Calculations on Li2MoO4 (R-3) with HSE06 hybrid DFT yield a calculated E_g^dir of 6.17 eV, a calculated band gap in the presence of spin-orbit coupling of 6.12 eV, a density of 3.04 g/cm^3 and an energy above the convex hull of competing phases of -78 meV per atom. As measured, it has a density of 3.03 g/cm³ (single crystal).
With HSE06 hybrid DFT, we obtain for LiScHf4Zr15O39 (P1) a calculated E_g^dir of 2.19 eV.